First-principles data

compound & case & theory & max. harmonic vib. freq. [cm-1] \\
\hline
aqueous [RuF4(H2O)2]²⁻ ion & octahedral, S = 0 & B3LYP-D4/C-PCM with no outer waters & 3780 \\
[WOF$_{4}$(H$_{2}$O)] in aqueous solution & distorted octahedral, singlet & B3LYP-D4/C-PCM with no outer waters & 3803 \\